Calculated properties

crystal & space group & case & functional & remark & calculated min. direct gap [eV] \\
\hline
TlSbF4 & C2 & +2% (001) biaxial strain, out-of-plane dimension fixed & HSE06 & - & 5.469 \\
ScAgSSe & R3m & - & LDA & - & 1.484 \\
CsRbAu2 & P4/mmm & - & r2SCAN+D3(BJ) & - & 1.700 \\
LiAlSi & F-43m & - & PBEsol & doubtful: the gap is so narrow that the bands may be crossed or inverted & 1.758 \\
Ga3PAs2 & Imm2 & - & PBEsol & - & 0.838 \\
CaO2 & C2/c & - & evGW@r2SCAN & - & 7.458 \\
La2PbSnO6 & R-3 & - & LDA & - & 2.743 \\
BaSr3SbBr5 & Imm2 & (010) biaxial strain, ε = -1.6% & HSE06 & - & 1.995 \\